Calculated properties

| compound | symmetry | case | functional | remark | result |
|---|---|---|---|---|---|
| MgZnSn2Sb4 | I-4 | 3 + 3 superlattice | HSE06 | - | E_form -0.16 eV/atom |
| ScTi3P2 | I4mm | - | LAK | doubtful: it includes the strain energy of another functional's geometry | E_form -1.06 eV/atom |
| Rh6IrPt | P4/nmm | 2 + 2 superlattice | r²SCAN | - | calculated density 14.88 g/cm^3; nearest-neighbor distance averaged over all atoms 2.689 Å; unit-cell parameter a 3.828 Å; c 15.30 Å; mean separation ⟨d⟩ between platinum and its 12 closest neighbors 2.717 Å; mean separation ⟨d⟩ between iridium and its 12 closest neighbors 2.696 Å |
| PdAgAuSe | C2/m, monoclinic | superlattice with a 2 + 2 repeat | r²SCAN | - | calculated density 10.80 g/cm^3; nearest-neighbor distance averaged over all atoms 2.536 Å; unit-cell parameter a 5.715 Å; b-axis length 8.955 Å; c 11.79 Å; conventional unit-cell parameter β 90.05 ° |